{"compound": "atomic Cl on the Si-terminated IrSi(011) surface", "system": "axes b < a < c, 1.3 Cl atoms/nm², most stable site", "method": "rev-vdW-DF2", "height of Cl relative to the top atomic plane of the clean surface [angstrom]": 2.24, "shortest Cl–Si distance [angstrom]": 2.08, "Bader net atomic charge Q(Cl) [e]": -0.71}
{"compound": "Cl adsorbed on Si-terminated PtSi(011)", "system": "a, b, c labelled so that b < a < c, 1.3 Cl atoms per square nanometre, lowest-energy site", "method": "rev-vdW-DF2", "height of Cl relative to the top atomic plane of the clean surface [angstrom]": 1.93, "shortest Cl–Si distance [angstrom]": 2.07, "Bader net atomic charge Q(Cl) [e]": -0.70}
{"compound": "Cl adsorbed on Si-terminated Mo₃Si(110)", "system": "Cl coverage 1.5 atoms/nm², lowest-energy site", "method": "rev-vdW-DF2", "height of Cl relative to the top atomic plane of the clean surface [angstrom]": 1.79, "shortest Cl–Si distance [angstrom]": 2.25, "shortest Cl–Mo distance [angstrom]": 2.66, "Bader net atomic charge Q(Cl) [e]": -0.66}